Simulation summary

1. ordered Sn0.5Si0.5Se2 (space group I-4): DFT-r2SCAN (remark: doubtful) lattice contribution to the c-axis thermal conductivity at 300 K 3.735 W/mK
2. SnCuZr (space group P6_3mc): DFT-HSE06 lowest zone-center optical phonon frequency (negative if imaginary) 81.57 cm^-1
3. Zn5Mg2S7 (space group R3m): DFT-r2SCAN mh* (harmonic average over directions) 0.563 m_0
4. RhMoTaTi (space group F-43m): rSCAN (remark: doubtful) density of electronic states g(E) within roughly 0.2 eV on either side of the Fermi level 0.447 states/eV per atom
5. AsSe5F (space group P1): r²SCAN+D3(BJ) mh* (harmonic average over directions) 0.677 m_0, polycrystalline shear modulus in the Voigt-Reuss-Hill approximation 7.01 GPa, Hill-averaged Young's modulus 17.89 GPa, highest Γ-point phonon frequency of the simulation cell 538.8 cm^-1, Poisson's ratio from the Hill-averaged bulk and shear moduli 0.276
6. PtClBr3 (space group Cc): r²SCAN+D3(BJ) volume per atom 27.0 Å³ per atom
7. ordered Zr0.5Ti0.5Te3 (space group Pm): HISS (remark: doubtful: it includes the strain energy of another functional's geometry) ΔH_mix relative to ZrTe3 (P21/m) and TiTe3 (P21/m) 5.292 meV/atom
8. SnMgPAs (space group Cc): DFT (LDA) effective mass of electrons 0.09 m_0
9. Ni2InAuSn2 (space group P-4m2), on the lattice of Cu2InAuSn2: PBEsol+DMFT max. long-lived d moment (PM state) 0.056 Bohr magnetons, highest instantaneous on-site magnetic moment of the d electrons 0.967 Bohr magnetons, quasiparticle mass enhancement 1/Z 1.215
10. SnInMg2Sr (space group I4mm), +3.6% shear deformation between [110] and [001]: HISS+SOC calculated band gap Eg 0.00 eV
11. Ag4CaP2 (space group Cmmm): DFT-r2SCAN density of electronic states g(E) within roughly 0.2 eV on either side of the Fermi level 0.242 states/eV per atom
12. In2CsRbSe4 (space group P-6m2): r²SCAN+D3(BJ)+SOC effective mass of electrons 0.18 m_0
13. SrCO3 (space group R3m), +0.75% uniaxial strain parallel to [0001]: BEEF-vdW calculated min. direct gap 4.695 eV
14. AgZr2Y2 (space group I4/mmm): SevenNet-0 (machine-learned potential) (remark: doubtful: it relaxed to a cell whose proportions differ from the given one's by over 8%) ΔHf -0.06 eV per atom
15. AuCu (space group Pmmn): DFT (LDA) density of electronic states g(E) within roughly 0.2 eV on either side of the Fermi level 0.264 states/eV per atom, mean carrier speed at the Fermi energy 10.28 10⁵ m/s
16. AlB4N5 (space group R3m), at 5 GPa: r²SCAN-L volume per atom 6.7 Å³ per atom
17. ordered MoSe0.5Te1.5 (space group Pm), -1.5% uniaxial strain parallel to [100]: DFT (LDA) calculated band gap Eg 0.00 eV
18. Ag2Cs3Cl2Br3 (space group I4/mmm), -2% uniaxial strain parallel to [110]: DFT-r2SCAN (remark: without LO-TO splitting) maximum zone-center phonon frequency (no LO-TO splitting) 205 cm^-1
19. AlScO3 (space group R-3): DFT-PBEsol single-crystal elastic constant C33 327.2 GPa, single-crystal elastic constant C44 106.8 GPa, Poisson's ratio from the Hill-averaged bulk and shear moduli 0.293, polycrystalline longitudinal sound velocity 9.271 km s⁻¹, polycrystalline transverse sound velocity 5.017 km s⁻¹, Debye temperature (elastic) 773.8 K; vs lab value: AlScO3 (perovskite, Pnma): longitudinal speed of sound = 10.08 km/s (isotropic aggregate), transverse speed of sound = 5.72 km/s (isotropic aggregate value)
20. AgPdTi6 (space group Pm-3): DFT (LDA) volume per atom 15.4 Å³ per atom
21. CsGaSe2 (space group C2/c): DFT-r2SCAN mh* (harmonic average over directions) 1.540 m_0
22. CuBa2O2F (space group R-3m): DFT-r2SCAN mass density 5.008 g cm⁻³, mean nearest-neighbour distance 2.238 Å, lattice parameter a 4.218 Å, c 25.12 Å, mean Cu-site bond distance (CN = 2) 1.798 Å
23. Y3GeS2 (space group P-3m1): DFT-r2SCAN ρλ figure of merit for c-axis transport 25.50 10⁻¹⁶ Ω m²
24. IrSm6O12 (space group R-3): mBEEF (remark: doubtful) calculated band gap Eg 0.29 eV